Computed values

Q: What does r²SCAN give for La2Pd4AlSi3 (space group P-4m2)?
A: The mean Bader atomic volume of lanthanum is 20.9 Å³, the mean Bader atomic volume of palladium is 21.8 Å³, the mean Bader atomic volume of aluminum is 8.8 Å³ and the mean Bader atomic volume of silicon is 16.2 Å³.

Task: estimate the r²SCAN result for Mg2 Pd5 Sn1 (space group No. 55).
Answer: mean Bader atomic volume of magnesium 5.5 Å³, mean Bader atomic volume of palladium 19.7 Å³ and mean Bader atomic volume of tin 17.3 Å³

Task: estimate the r²SCAN result for Ba1 Ca2 F7 (space group No. 12).
Answer: mean Bader atomic volume of barium 21.0 Å³, mean Bader atomic volume of calcium 11.7 Å³ and mean Bader atomic volume of fluorine 14.0 Å³

Q: What does r²SCAN+rVV10 give for C7H8S (space group No. 14)?
A: The mean Bader atomic volume of carbon is 10.6 Å³, the mean Bader atomic volume of hydrogen is 6.2 Å³ and the mean Bader atomic volume of sulfur is 28.3 Å³.

Q: What does r²SCAN give for Ba1 In2 Mg3 (space group No. 194)?
A: The mean Bader atomic volume of barium is 32.0 Å³, the mean Bader atomic volume of magnesium is 11.2 Å³ and the mean Bader atomic volume of indium is 54.0 Å³.

Q: What does r²SCAN+rVV10 give for Br12 Ca3 Cs4 Li1 (space group No. 229)?
A: The mean Bader atomic volume of cesium is 40.6 Å³, the mean Bader atomic volume of lithium is 3.9 Å³, the mean Bader atomic volume of calcium is 13.0 Å³ and the mean Bader atomic volume of bromine is 41.1 Å³.

Q: What does r²SCAN+rVV10 give for C15H11NO2S (space group No. 2)?
A: The mean Bader atomic volume of carbon is 10.0 Å³, the mean Bader atomic volume of hydrogen is 6.6 Å³, the mean Bader atomic volume of oxygen is 18.9 Å³, the mean Bader atomic volume of nitrogen is 11.3 Å³ and the mean Bader atomic volume of sulfur is 24.1 Å³.

Q: What does r²SCAN give for Ru1 Sn1 Y1 (space group No. 62)?
A: The mean Bader atomic volume of yttrium is 15.6 Å³, the mean Bader atomic volume of ruthenium is 24.8 Å³ and the mean Bader atomic volume of tin is 22.8 Å³.

Task: estimate the r²SCAN result for Mn1 Pt2 (space group No. 141).
Answer: mean Bader atomic volume of manganese 10.1 Å³ and mean Bader atomic volume of platinum 17.4 Å³

Q: What does r²SCAN+rVV10 give for As2 Ge2 Te5 (space group No. 164)?
A: The mean Bader atomic volume of germanium is 19.6 Å³, the mean Bader atomic volume of arsenic is 21.0 Å³ and the mean Bader atomic volume of tellurium is 32.9 Å³.

Q: What does r²SCAN+rVV10 give for As6 Ba3 Ce2 Zr1 (space group No. 12)?
A: The mean Bader atomic volume of barium is 28.0 Å³, the mean Bader atomic volume of cerium is 20.9 Å³, the mean Bader atomic volume of zirconium is 15.6 Å³ and the mean Bader atomic volume of arsenic is 35.1 Å³.

Task: estimate the r²SCAN result for B2 C2 Ce1 (space group No. 127).
Answer: mean Bader atomic volume of cerium 18.6 Å³, mean Bader atomic volume of boron 3.7 Å³ and mean Bader atomic volume of carbon 14.7 Å³

Q: What does r²SCAN give for Ag1 In3 Pt4 Sr2 (space group No. 115)?
A: The mean Bader atomic volume of strontium is 18.8 Å³, the mean Bader atomic volume of platinum is 26.6 Å³, the mean Bader atomic volume of silver is 20.1 Å³ and the mean Bader atomic volume of indium is 19.9 Å³.

Q: What does r²SCAN give for La5 Li3 O12 Sr3 (space group No. 6)?
A: The mean Bader atomic volume of lithium is 2.9 Å³, the mean Bader atomic volume of strontium is 16.6 Å³, the mean Bader atomic volume of lanthanum is 18.4 Å³ and the mean Bader atomic volume of oxygen is 15.2 Å³.

Q: What does r²SCAN give for B1 Ga1 Li2 O4 (space group No. 82)?
A: The mean Bader atomic volume of lithium is 3.0 Å³, the mean Bader atomic volume of gallium is 8.6 Å³, the mean Bader atomic volume of boron is 1.2 Å³ and the mean Bader atomic volume of oxygen is 13.8 Å³.

Task: estimate the r²SCAN result for Ni3 Ti2 Zn1 (space group No. 164).
Answer: mean Bader atomic volume of titanium 9.6 Å³, mean Bader atomic volume of nickel 14.8 Å³ and mean Bader atomic volume of zinc 12.7 Å³